Computed values

formula  space group  functional  result
Zr₂VRh  P4/mmm  r2SCAN meta-GGA  minimum zirconium–rhodium bond distance d_min 2.85 angstrom; minimum zirconium–vanadium bond distance d_min 2.90 angstrom
Sr2Au4Sn3Sb  P-4m2  r2SCAN meta-GGA  minimum gold–tin bond distance d_min 2.67 angstrom; minimum gold–antimony bond distance d_min 2.83 angstrom; minimum strontium–gold bond distance d_min 3.57 angstrom
Pd6PtAu3  Pbam  r2SCAN meta-GGA  shortest Pd–Pd distance 2.77 angstrom; minimum palladium–gold bond distance d_min 2.78 angstrom; minimum palladium–platinum bond distance d_min 2.79 angstrom
MgRuSbO₆  P4₂nm  r2SCAN meta-GGA  minimum ruthenium–oxygen bond distance d_min 1.93 angstrom; minimum antimony–oxygen bond distance d_min 1.98 angstrom; minimum magnesium–oxygen bond distance d_min 2.05 angstrom
CuMg₆MnO₈  P4/mmm  r²SCAN+U  minimum magnesium–oxygen bond distance d_min 2.09 angstrom; minimum copper–oxygen bond distance d_min 2.11 angstrom; minimum manganese–oxygen bond distance d_min 2.11 angstrom
Sr₂Cu₃AuAs₄  P4̄m2  r2SCAN meta-GGA  minimum copper–arsenic bond distance d_min 2.43 angstrom; minimum gold–arsenic bond distance d_min 2.62 angstrom; minimum strontium–arsenic bond distance d_min 3.29 angstrom
Na₂Cr(CO₃)(PO₄)  P2₁/m  r²SCAN+U  minimum carbon–oxygen bond distance d_min 1.24 angstrom; minimum phosphorus–oxygen bond distance d_min 1.53 angstrom; minimum chromium–oxygen bond distance d_min 1.99 angstrom; minimum sodium–oxygen bond distance d_min 2.24 angstrom
Ba₄PdPtI₂  P2/m  r²SCAN+rVV10  minimum barium–platinum bond distance d_min 3.13 angstrom; minimum barium–palladium bond distance d_min 3.16 angstrom; minimum barium–iodine bond distance d_min 3.65 angstrom
Ta4CoSi  P4/mcc  r2SCAN meta-GGA  shortest Co–Co distance 2.49 angstrom; shortest Si–Si distance 2.49 angstrom; minimum tantalum–cobalt bond distance d_min 2.57 angstrom
Y₆C₂TeSe₃  C2/m  r2SCAN meta-GGA  minimum yttrium–carbon bond distance d_min 2.44 angstrom; minimum yttrium–selenium bond distance d_min 2.76 angstrom; minimum yttrium–tellurium bond distance d_min 2.96 angstrom
La₃PtBi  Pnma  r²SCAN+rVV10  minimum lanthanum–platinum bond distance d_min 2.95 angstrom; minimum lanthanum–bismuth bond distance d_min 3.26 angstrom
Y4NiSb  P21/m  r2SCAN meta-GGA  minimum yttrium–nickel bond distance d_min 2.60 angstrom; minimum yttrium–antimony bond distance d_min 3.11 angstrom
Pd4PtAg3  C2/m  r2SCAN meta-GGA  minimum palladium–platinum bond distance d_min 2.76 angstrom; minimum palladium–silver bond distance d_min 2.80 angstrom; shortest Pd–Pd distance 2.80 angstrom; minimum platinum–silver bond distance d_min 2.81 angstrom
Sr₅Al₅Sb  P6̄m2  r2SCAN meta-GGA  shortest Al–Al distance 2.71 angstrom; minimum strontium–aluminum bond distance d_min 3.32 angstrom; minimum strontium–antimony bond distance d_min 3.36 angstrom
InP5  Pmc21  r²SCAN+rVV10  shortest P–P distance 2.15 angstrom; minimum indium–phosphorus bond distance d_min 2.82 angstrom
Ba₂SrAu₂  P4/mbm  r2SCAN meta-GGA  minimum strontium–gold bond distance d_min 3.38 angstrom; minimum barium–gold bond distance d_min 3.40 angstrom